Computed values

At the scalar-relativistic r2SCAN level, an isolated pair of neutral Ti and Xe atoms (lowest electronic state found, the interaction energy over the bare nuclei's repulsion) (remark: not checked against measurements; r2SCAN's free Ti atom has a configuration that isn't the lowest in CCSD(T)) shows a ratio of the interatomic potential to the unscreened nuclear Coulomb repulsion at 1 Å of 0.0109, a ratio of the interatomic potential to the unscreened nuclear Coulomb repulsion at 1.1 Å of 0.00811, a ratio of the interatomic potential to the unscreened nuclear Coulomb repulsion at 1.2 Å of 0.00601, a ratio of the interatomic potential to the unscreened nuclear Coulomb repulsion at 1.3 Å of 0.00456, a ratio of the interatomic potential to the unscreened nuclear Coulomb repulsion at 1.4 Å of 0.00345 and a ratio of the interatomic potential to the unscreened nuclear Coulomb repulsion at 1.5 Å of 0.00261.

At the scalar-relativistic r2SCAN level, the argon–osmium neutral-atom pair in isolation (pair potential normalized to the Coulomb repulsion of the bare nuclei, lowest electronic state obtained) (remark: not checked against measurements) shows a ratio of the interatomic potential to the unscreened nuclear Coulomb repulsion at 0.3 Å of 0.120, a ratio of the interatomic potential to the unscreened nuclear Coulomb repulsion at 0.35 Å of 0.0941, a ratio of the interatomic potential to the unscreened nuclear Coulomb repulsion at 0.4 Å of 0.0742, a ratio of the interatomic potential to the unscreened nuclear Coulomb repulsion at 0.45 Å of 0.0588, a ratio of the interatomic potential to the unscreened nuclear Coulomb repulsion at 0.5 Å of 0.0470 and a ratio of the interatomic potential to the unscreened nuclear Coulomb repulsion at 0.6 Å of 0.0313.

According to scalar-relativistic r2SCAN, the arsenic–technetium neutral-atom pair in isolation (pair potential normalized to the Coulomb repulsion of the bare nuclei, lowest electronic state obtained) (remark: not checked against measurements) has a ratio of the interatomic potential to the unscreened nuclear Coulomb repulsion at 0.7 Å of 0.0224, a ratio of the interatomic potential to the unscreened nuclear Coulomb repulsion at 0.8 Å of 0.0156 and a ratio of the interatomic potential to the unscreened nuclear Coulomb repulsion at 0.9 Å of 0.0111.

At the scalar-relativistic r2SCAN level, the argon–lanthanum neutral-atom pair in isolation (pair potential normalized to the Coulomb repulsion of the bare nuclei, lowest electronic state obtained) (remark: not checked against measurements) shows a ratio of the interatomic potential to the unscreened nuclear Coulomb repulsion at 0.6 Å of 0.0401, a ratio of the interatomic potential to the unscreened nuclear Coulomb repulsion at 0.7 Å of 0.0283, a ratio of the interatomic potential to the unscreened nuclear Coulomb repulsion at 0.8 Å of 0.0208 and a ratio of the interatomic potential to the unscreened nuclear Coulomb repulsion at 0.9 Å of 0.0158.

At the scalar-relativistic r2SCAN level, the fluorine–niobium neutral-atom pair in isolation (pair potential normalized to the Coulomb repulsion of the bare nuclei, lowest electronic state obtained) (remark: not checked against measurements) shows a ratio of the interatomic potential to the unscreened nuclear Coulomb repulsion at 0.5 Å of 0.0710, a ratio of the interatomic potential to the unscreened nuclear Coulomb repulsion at 0.6 Å of 0.0480, a ratio of the interatomic potential to the unscreened nuclear Coulomb repulsion at 0.7 Å of 0.0312, a ratio of the interatomic potential to the unscreened nuclear Coulomb repulsion at 0.8 Å of 0.0201, a ratio of the interatomic potential to the unscreened nuclear Coulomb repulsion at 0.9 Å of 0.0131 and a ratio of the interatomic potential to the unscreened nuclear Coulomb repulsion at 1 Å of 0.00852.

At the scalar-relativistic r2SCAN level, the iron–silver neutral-atom pair in isolation (pair potential normalized to the Coulomb repulsion of the bare nuclei, lowest electronic state obtained) (remark: not checked against measurements) shows a ratio of the interatomic potential to the unscreened nuclear Coulomb repulsion at 0.7 Å of 0.0226, a ratio of the interatomic potential to the unscreened nuclear Coulomb repulsion at 0.8 Å of 0.0151, a ratio of the interatomic potential to the unscreened nuclear Coulomb repulsion at 0.9 Å of 0.0104, a ratio of the interatomic potential to the unscreened nuclear Coulomb repulsion at 1 Å of 0.00728, a ratio of the interatomic potential to the unscreened nuclear Coulomb repulsion at 1.1 Å of 0.00515 and a ratio of the interatomic potential to the unscreened nuclear Coulomb repulsion at 1.2 Å of 0.00361.

According to scalar-relativistic r2SCAN, the potassium–strontium neutral-atom pair in isolation (pair potential normalized to the Coulomb repulsion of the bare nuclei, lowest electronic state obtained) (remark: not checked against measurements) has a ratio of the interatomic potential to the unscreened nuclear Coulomb repulsion at 3.25 Å of 0.000136, a ratio of the interatomic potential to the unscreened nuclear Coulomb repulsion at 3.5 Å of 3.73e-05, a ratio of the interatomic potential to the unscreened nuclear Coulomb repulsion at 3.75 Å of -3.3e-05 and a ratio of the interatomic potential to the unscreened nuclear Coulomb repulsion at 4 Å of -7.78e-05.

According to scalar-relativistic r2SCAN, the chromium–palladium neutral-atom pair in isolation (pair potential normalized to the Coulomb repulsion of the bare nuclei, lowest electronic state obtained) (remark: not checked against measurements) has a ratio of the interatomic potential to the unscreened nuclear Coulomb repulsion at 0.6 Å of 0.0378, a ratio of the interatomic potential to the unscreened nuclear Coulomb repulsion at 0.7 Å of 0.0242, a ratio of the interatomic potential to the unscreened nuclear Coulomb repulsion at 0.8 Å of 0.0158, a ratio of the interatomic potential to the unscreened nuclear Coulomb repulsion at 0.9 Å of 0.0106, a ratio of the interatomic potential to the unscreened nuclear Coulomb repulsion at 1 Å of 0.00720 and a ratio of the interatomic potential to the unscreened nuclear Coulomb repulsion at 1.1 Å of 0.00490.